Task: estimate the r²SCAN result for Pb4Sn2TaAsO13(011) in Pmn21, no. 31 (remark: may be polar).
Answer: γ_surf 0.80 J/m^2

Q: What does r2SCAN+U give for NpWO6 in R-3, no. 148?
A: The largest local moment is 1.01 μB, the saturation magnetisation μ_0M_s is 0.00 T and the energy advantage of parallel spin alignment over the best alternative arrangement is -3 meV per magnetic atom.

Q: What does AMSET without the carriers' screening of phonons (r2SCAN's bands fitted to HSE06's, with spin-orbit coupling) give for CaLa2C6 in P21/c (temperature: 900, bands: hse06, carriers: electrons, doping: 19)?
A: The AMSET electron drift mobility at T = 900 K is 3 cm2/V·s, the μe (AMSET, 900 K, second-best axis) is 3 cm2/V·s, the relative contribution of polar optical phonons to electron scattering in the pure crystal at 900 K is 96 %, the electron POP scattering rate at 900 K (undoped crystal) is 514.3 per ps, the μn from AMSET at 900 K and 10¹⁹ electrons/cm³ is 3 cm2/V·s and the n-type electrical conductivity from AMSET at a carrier density of 10¹⁹ cm⁻³ and T = 900 K is 5 S/cm.

Task: estimate the isotropic Eliashberg theory in r2SCAN result for Hf2ZrTiN4 in R-3m.
Answer: isotropic Eliashberg Tc 11.2 K

Q: What does r2SCAN+U+rVV10 give for MnTi3Cl8 in P-3m1, no. 164?
A: The largest local moment is 4.50 μB, the saturation magnetisation μ_0M_s is 0.08 T and the energy advantage of parallel spin alignment over the best alternative arrangement is -14 meV per magnetic atom.

Q: What does r2SCAN, for the best-conducting or the mean polarisation give for Sr6NiIn2 in P-62m, no. 189 (remark: above a zero of ε1 at 4.27 eV that is too damped to count)?
A: The first plasmon energy Ep (best-conducting or mean polarisation) is 9.62 eV.

Q: What does r2SCAN, from the Fermi surface give for ScB4 in P4/mbm, no. 127?
A: The average Drude plasma frequency is 3.27 eV.

Task: estimate the r²SCAN result for Mg2Zr4Pt4Sn5 in R3m, no. 160.
Answer: magnetization M 0.00 μ_B/atom